Computed values

## orthorhombic KBi2CuS4 (space group Cmc21, no. 36), magnesium on the copper site, in the growth that favours it most
r²SCAN with HSE06 band edges results
energy of formation for net charge +1 with the electron chemical potential at the VBM: -0.33 eV
energy of formation for net charge 0 with the electron chemical potential at the VBM: 1.17 eV
energy of formation for net charge -1 with the electron chemical potential at the VBM: 3.23 eV